First-principles data

According to r2SCAN+rVV10, a free-standing (01-12) film of 8 cation layers cut from α (corundum, R-3c) Al2O3 (indexed on a 4.8 × 4.8 × 13.0 Å cell, bare) (remark: not checked against measurements) has a surface stress along the 4.75 Å cell edge (tensile positive) of 0.00 N/m, a tension-positive surface stress at right angles to the cell's 4.75 Å side of 1.60 N/m and an absolute off-diagonal component of the surface stress tensor, with one axis along the 4.75 Å cell edge of 0.00 N/m.